[r2SCAN+rVV10] Al1 Ga2 Te3 (C2/m, monoclinic): exfoliation energy normalised by in-plane area = 14.1 meV/Å², exfoliation energy per atom = 56 meV/atom, ionisation energy I of the free-standing layer = 5.27 eV, depth of the monolayer conduction band minimum below the vacuum level = 3.35 eV
[r2SCAN+rVV10] Ba10 Bi4 O3 (I4/mmm, tetragonal), (101)-oriented surface, outermost layer BaO, subsurface Ba, BaO and Ba: electron work function = 2.45 eV
[DFT (r2SCAN)] double perovskite Sr2CaMoO6: distance to the convex hull = 0.0 meV/atom, energy of cohesion = 5.77 eV atom⁻¹, D_calc = 4.90 g/cm^3
[r2SCAN with HSE06 band edges] GaN (gallium nitride), Be replacing Ga, Δμ at the growth limit of lowest defect ΔHf: defect formation energy at the valence band maximum (q = +1) = 3.53 eV, defect formation energy at the valence band maximum (q = 0) = 2.78 eV, defect formation energy at the valence band maximum (q = -1) = 2.92 eV
[r2SCAN with HSE06 band edges] Cu4 S16 Zr7 (R3m, rhombohedral), Cu on the Zr site, 9b site (0.17, 0.83, 0.89), under growth conditions most favorable to the defect (remark: further charges may be stable): formation energy for EF in the middle of the band gap = 1.57 eV
[hybrid DFT (HSE06)] Ag2 Se2 Sn1 Te1 (Cmc21, orthorhombic), (110)-oriented surface, outermost layer AgSnTeSe, subsurface Ag, from the bulk band edges: EA = 4.84 eV
[r2SCAN+rVV10] Cs2CeCl6 (cesium hexachlorocerate(IV)) (P-3m1, trigonal), (10-10)-oriented surface, outermost layer CsCl, subsurface 2 Cl: Cl surface-atom displacement along the outward normal, referenced to the slab center = -0.02 Å, Cs surface-atom displacement along the outward normal, referenced to the slab center = -0.28 Å
[DFT (r2SCAN)] Zn4Se3S (R3m), neutral Zn vacancy, site 3a at 0 0 0.25, Zn-rich: formation energy = 3.63 eV
[DFT (r2SCAN)] Ni0.492Pd0.508 (Fm-3m), random alloy: formation energy from the elements = 0.03 eV atom⁻¹
[DFT (r2SCAN)] Er5Au2Sb (I4/mcm), (001) surface, ending in 2 Er over ErAu2: electron work function = 3.04 eV
[r2SCAN+rVV10] H10 Mn3 N4 O2 S8 Sb4 (P-1, triclinic): formation energy from the elements = -0.55 eV atom⁻¹
[r2SCAN with HSE06 band edges] Mg3 N4 W1 (Pmn21, orthorhombic), O replacing N, 2a site at (0, 0.14, 0.6): (+/0) level relative to the valence band maximum = 3.77 eV, (+/0) level's depth below the conduction band minimum = 1.05 eV, (0/-) level relative to the valence band maximum = 3.85 eV, (0/-) level's depth below the conduction band minimum = 0.98 eV
[r2SCAN with HSE06 band edges] B2 Ba2 Ca1 O6 (C2/m, monoclinic), Be replacing B (remark: further charges may be stable): luminescence band width at room temperature for capture of an electron by the defect with charge 0 = 0.72 eV
[DFT (r2SCAN)] o-zirconium(IV) nitride, excess electron self-trapped as a small polaron (remark: no self-trapped carrier was found): polaron binding energy = 0.00 eV
[DFT (r2SCAN)] Hg2 S3 Zn1 (P3m1, trigonal), neutral Hg monovacancy, Wyckoff 1b, x = 1/3, y = 2/3, z = 0.35, under mercury-rich conditions: change in net magnetic moment = 0.0 μ_B
[DFT (r2SCAN)] Al3 Nb2 Rh1 (P63/mmc, hexagonal), (10-11)-oriented surface, outermost layer Rh, subsurface 2 Al: electron work function = 4.32 eV
[RPA+ on HSE06's orbitals] ordered crystalline IGZO, neutral O monovacancy (on the site with bonds of Ga 1.89, Ga 1.89, Zn 2.00, Zn 2.34 Å), q = 0 (remark: this method missed its lab check): ΔEf referenced to half a gas-phase O2 molecule = 4.91 eV
[DFT (r2SCAN)] LiCa2InGe2 (Pnma), (001) surface, ending in LiCaGe over In: Li surface-atom displacement along the outward normal, referenced to the slab center = 0.05 Å, Ge surface-atom displacement along the outward normal, referenced to the slab center = 0.01 Å, Ca surface-atom displacement along the outward normal, referenced to the slab center = -0.12 Å
[DFT (r2SCAN)] V6O13 (hexavanadium tridecaoxide) (Fmmm, orthorhombic), (013)-oriented surface, outermost layer a half layer of O, subsurface O and O: O surface-atom displacement along the outward normal, referenced to the slab center = 0.21 Å
[DFT (r2SCAN)] MnCu7 (Fm-3m), dilute Ru solute (remark: it replaces Cu): dissolution energy at saturation = 0.40 eV, ΔV on adding the solute = 1.9 Å³ per solute atom
[r2SCAN+rVV10 with HSE06 band edges] Ge2 P2 S6 (Pc, monoclinic), O replacing S, Wyckoff 2a (0.2, 0.07, 0.34), at the chemical potential limit that most favors the defect: formation energy for EF in the middle of the band gap = 0.51 eV
[DFT (r2SCAN)] CrVO4-type indium phosphate, (112)-oriented surface, outermost layer O, subsurface O and O, from the bulk band edges: EA = 4.99 eV
[DFT (r2SCAN)] La4Ge3 (I-43d), (110) surface, ending in half a plane of La over LaGe: electron work function = 2.72 eV
[r2SCAN+rVV10] rhombohedral bismuth selenide, excess electron self-trapped as a small polaron (remark: no self-trapped carrier was found): polaron binding energy = 0.00 eV
[r2SCAN+rVV10] FeNbTe3 (P21/m): exfoliation energy normalised by in-plane area = 21.1 meV/Å², exfoliation energy per atom = 81 meV/atom, ionisation energy I of the free-standing layer = 4.88 eV, depth of the monolayer conduction band minimum below the vacuum level = 4.82 eV
[DFT (r2SCAN)] In1 Ru2 Y2 (Immm, orthorhombic), (101)-oriented surface, outermost layer a half layer of In, subsurface Y: surface energy σ = 1.52 J m⁻²
[r2SCAN with HSE06 band edges] In2S3 (indium sulfide) (I41/amd, tetragonal), Zn replacing In, 8e site at (0, 0.25, 0.2), most favorable growth conditions for the defect: formation energy for EF in the middle of the band gap = 0.68 eV
[hybrid DFT (HSE06)] monoclinic gallium oxide, S replacing O next to N replacing O: metastable (4+/3+) level relative to the valence band maximum = 0.67 eV, metastable (4+/3+) level's depth below the conduction band minimum = 3.51 eV, metastable (3+/2+) level relative to the valence band maximum = 1.51 eV, metastable (3+/2+) level's depth below the conduction band minimum = 2.67 eV, metastable (2+/+) level relative to the valence band maximum = 1.04 eV, metastable (2+/+) level's depth below the conduction band minimum = 3.15 eV
[r2SCAN+rVV10 with HSE06 band edges] Ba3 S2 Se5 Th1 (Imm2, orthorhombic), Th monovacancy (remark: further charges may be stable): luminescence band width at room temperature for capture of an electron by the defect with charge -1 = 0.37 eV
[DFT (r2SCAN)] Bi2RuO6 (C2/m): NN Ru–O separation = 1.77 Å, NN Bi–O separation = 2.29 Å
[DFT (r2SCAN)] Ir3 La1 (R-3m, rhombohedral), (10-11)-oriented surface, outermost layer a half layer of La, subsurface Ir: electron work function = 2.99 eV
[r2SCAN with HSE06 band edges] Hg1 Mg4 S5 (R3m, rhombohedral), native Mg interstitial: number of unpaired spins in charge state +2 = 0.00, number of unpaired spins in charge state +1 = 1, number of unpaired spins in charge state 0 = 0.00